Ga incorporated on the Ni sublattice (next to 6 Te) in Ni₂SbTe₃ (P-3m1) (site fraction 1/12) was studied in HSE06 hybrid DFT, where its substitution energy equals 0.37 eV.

Si incorporated on the P sublattice in ordered AlP₀.₁₂₅As₀.₇₅Sb₀.₁₂₅ (Pmm2) (site fraction 1/4) was studied in TM (remark: doubtful: it includes the strain energy of another functional's geometry), where its substitution energy equals 2.23 eV.